Calculated properties

According to PBEsol ΔSCF on HSE06 geometries, a Si atom (bonded to 1 H at 1.48 Å, 2 Si at 2.34 to 2.36 Å and 1 Ge at 2.39 Å; bonded to the added H; 1.5 Å into the Si0.75Ge0.25 from the Si0.75Ge0.25/SiO2 interface at the channel's upper face) at a Si vacancy with added 3 H (charge 0; spin moment 1 μB; 2.9 Å into the Si0.75Ge0.25 from the Si0.75Ge0.25/SiO2 interface at the channel's upper face) in a stack of HfO2/SiO2 dielectric stack on the (001) surface of Si0.75Ge0.25 constrained in plane to the Si lattice constant (remark: atoms' shifts narrowly missed their lab check; one small model of the interface; the alloy is an ordered stand-in; the frozen core made Si's shifts 12% too large in test molecules) has an initial-state part of the defect-induced Si 2p BE shift (same atom, with vs. without the defect) of -0.32 eV and a screening part of the defect-induced Si 2p core-level shift (same atom, with vs. without the defect) of 0.20 eV.
According to PBEsol ΔSCF on HSE06 geometries, a Si atom (bonded to 2 Si at 2.33 to 2.36 Å and 2 Ge at 2.39 to 2.43 Å; 3.9 Å from the defect's centre; 4.9 Å into the Si0.5Ge0.5 from the interface) at a Si vacancy (charge -1; spin moment 1 μB; 7.7 Å into the Si0.5Ge0.5 from the interface) in a stack of pseudomorphic Si0.5Ge0.5 layer on the Si(001) substrate (remark: atoms' shifts narrowly missed their lab check; one small model of the interface; the frozen core made Si's shifts 12% too large in test molecules) has an initial-state part of the defect-induced Si 2p BE shift (same atom, with vs. without the defect) of -0.26 eV and a screening part of the defect-induced Si 2p core-level shift (same atom, with vs. without the defect) of -0.09 eV.
At the PBEsol ΔSCF on HSE06 geometries level, a Si atom (bonded to 4 O at 1.61 to 1.63 Å; 5.2 Å from the defect's centre; 1.4 Å into the amorphous SiO2 from the interface) at interstitial H (charge 0; spin moment 1 μB; 0.9 Å into the amorphous SiO2 from the interface) in a stack of film of SiO2 on (001) Si0.75Ge0.25 fully strained to Si (remark: atoms' shifts narrowly missed their lab check; one small model of the interface; the alloy is an ordered stand-in; the frozen core made Si's shifts 12% too large in test molecules; includes this model's interface dipole) shows an initial-state part of ΔE_B(Si 2p) w.r.t. the mean E_B of interior sites in Si0.75Ge0.25 with the defect absent of 1.52 eV and a final-state contribution to the Si 2p binding-energy shift relative to the mean line inside defect-free Si0.75Ge0.25 of 1.88 eV.
At the PBEsol ΔSCF on HSE06 geometries level, a Si atom (bonded to 3 O at 1.63 to 1.65 Å and 1 B at 2.02 Å; bonded to the added B; 0.3 Å into the Si from the interface) at a Si dangling bond (backed by three Si, a model of the Pb1 centre) with B in place of the Si (charge -1; spin moment 1 μB; 1.0 Å into the Si from the interface) in a stack of SiO2 on (001) silicon (remark: atoms' shifts narrowly missed their lab check; one small model of the interface; the frozen core made Si's shifts 12% too large in test molecules) shows an initial-state part of the defect-induced Si 2p BE shift (same atom, with vs. without the defect) of -0.76 eV and a screening part of the defect-induced Si 2p core-level shift (same atom, with vs. without the defect) of -0.04 eV.